Crystal & Symmetry & System & Method & Longest distance from Ba to its first shell of neighbours [Å] & Mean transverse strain [%] \\
\hline
Ba$_{2}$AgSi$_{3}$ & Fddd & under uniaxial strain of -1.2% in the [001] direction & PBE & 3.594 & 0.208 \\